Calculated properties

Crystal  Symmetry  Functional  Electron density-of-states effective mass [m_0]  Effective density of states in the conduction band at 300 K [cm⁻³]  Energy distance from the lowest conduction band to the next [eV]  mh [m_0]  mdh* [m_0]  Effective density of states in the valence band at 300 K [cm⁻³]
Ge2SeI2  R-3m, rhombohedral  r2SCAN+rVV10  0.31  4.3e+18  0.23  0.32  0.33  4.7e+18